Simulation summary

| crystal | symmetry | case | functional | remark | result |
|---|---|---|---|---|---|
| NH₂O⁻-mediated Si–O bond scission in the SiO₂ model cluster Si(OSiH₃)₃-OH in water | - | 3 further explicit waters, etchant at 1 mol/L, associative path | LC-ωPBE-D3(BJ)/SMD//B3LYP-D4 | this method missed its lab check | free energy of activation ΔG_act (25 °C, max. rise from reactants or any prior minimum) 91.6 kJ/mol; log10 k (Eyring, per bond, k in s⁻¹, 25 °C, 1 M etchant) -3.2 |
| gaseous AsMe2(OiPr) | - | name: isopropoxydimethylarsine | ωB97M-V without VV10//ωB97X-D3(BJ) | - | dipole moment 0.62 D |
| Si DB with N_2O backbonding near the Si₄O₅N₂/Si(001) interface | - | 1.9 Å into the amorphous Si4O5N2 from interface 1, total charge 0, reaction: Si• + HF → Si-F + H | LC-ωPBE | one path at one site in one model; the bonds that change differ from those named; may include a change elsewhere in the stack; not checked against measurements | reaction energy ΔEr with non-interacting reactants and non-interacting products -0.87 eV |
| gas-phase reaction HCl + Si(OCH3)(OSiH3)3 → CH3OH + SiCl(OSiH3)3 | - | second reactant: a molecular model of a methoxy group; surface modeled: silica | ωB97X-D3(BJ) | - | entropy of reaction at 298 K and 1 bar 14.1 J/(mol K) |
| cubic In₂O₃ | - | Mg at the In position next to Ga at the In position, charge 0, spin 1/2, on the In site with 6 O at a mean 2.18 Å and the In site with 6 O at a mean 2.19 Å, about C1 symmetry, nucleus: O with 1 Ga at 2.15 Å, 1 Mg at 2.15 Å and 1 In at 2.33 Å, with the most spin | HSE06 hybrid DFT | a lower, rearranged state exists | smallest-magnitude principal value of the ¹⁷O hyperfine tensor 64.5 MHz; ¹⁷O principal hyperfine coupling constant (middle by magnitude) 67.1 MHz; ¹⁷O principal hyperfine coupling constant (largest in magnitude) -279 MHz; core spin-polarisation contribution to A_iso(¹⁷O) 99.9 MHz |
| hydroxylated monoclinic ZrO2(-111), with 4.5 bridging OH per nm² | - | O atom (bonded to 2 H, and to Zr of the surface; donating an H bond to O) of intact adsorbed H2O, coverage 0.75 per nm² | PBEsol ΔSCF on r2SCAN+rVV10 geometries | its lab check passed, but had no case like this; a bond of the surface opens | O 1s binding energy (referenced to the vacuum level of the adsorbate-free surface, calibrated to one measured line) 537.54 eV; binding energy offset of the oxygen 1s photoemission peak from the substrate's own peak 2.71 eV |
| amorphous Ga-Zn oxide (Ga:Zn = 1:2) | - | Zn atom (bonded to 4 O at 1.92 to 2.00 Å), defect-free, quenched sample 7 | r2SCAN with semicore states | such values missed their lab check; a learned potential made the glass | ⁶⁷Zn NMR quadrupolar coupling parameter C_Q 28.7 MHz |
| orthorhombic NiSi | Pnma | Sc at the Ni position, rich limits set by the pure elements or spontaneous vacancies, ignoring other compounds | RPBE on r2SCAN geometries | not checked against measurements | solution energy of Sc under Ni-rich conditions, relative to bulk Sc 1.90 eV; solution energy of Sc under Si-rich conditions, relative to bulk Sc 0.97 eV |
| the aqueous conversion of [Ti(NH3)(OH)4(H2O)] (distorted octahedral, singlet) to [Ti(NH3)(OH)4] (trigonal bipyramidal, singlet) | - | balanced by liquid water | ωB97M-V/SMD//B3LYP-D4 with no outer waters | not checked against measurements | standard free energy change ΔG° at 25 °C -12.3 kJ/mol |
| a-InGaZnO₄ surface, OH coverage 6.9 nm⁻² | - | reaction O-H* + O-GaEt2* → (O)2GaEt* + C2H6 (later ligand exchange; following O-H* + GaEt3 → O-GaEt2* + C2H6; the grafted Ga is bonded to two O of the surface), 1.16 nm² cell | rev-vdW-DF2//r2SCAN+rVV10 | not checked against measurements; one patch of a glass that a learned potential made | energy of reaction to the separated products -0.07 eV; reaction energy with products still adsorbed 0.88 eV |
| initially bare 4H-SiC(11-20), after adsorbing 18.6 Cl per nm² | - | 1.07 nm² cell | r2SCAN+rVV10 | a rebuilt layer, which a real surface needn't reach; this method missed its lab check on level shifts | valence band edge of the top half of the slab, referenced to the vacuum level -5.13 eV; conduction band minimum of the slab's upper half relative to vacuum -4.12 eV |
| ferroelectric Pca2_1 ZrO₂(001) film sandwiched between W(110) electrodes under short-circuit conditions | - | 8 cation planes thick, bcc W strained to fit the film, abrupt single-domain model, polarization counted from cubic fluorite, with 1/2 F added for each outermost cation at its top interface | PBEsol with a finer k-mesh on r2SCAN+rVV10 geometries | not checked against measurements | energy difference between polarization states (up minus down) -0.08 J m⁻² |